First-principles data

Compound & System & Functional & Remark & Site-averaged initial-state O 1s CLBE shift relative to the same sites without the defect [eV] \\
\hline
amorphous InGaZnO4 & 11 O atoms (those within 4 Å of the defect) at an O vacancy holding one H (charge +1; as H on metal; the missing O was bonded to 1 Ga and 2 Zn; nearest metals Zn at 1.8 Å, Zn at 2.6 Å, Ga at 3.5 Å, Zn at 3.6 Å and Zn at 3.6 Å) & r2SCAN & not checked against measurements; a learned potential made the glass; includes a lasting rearrangement of the glass; without the cell's charged background, about 0.2 eV higher per unit of positive charge & 0.03 \\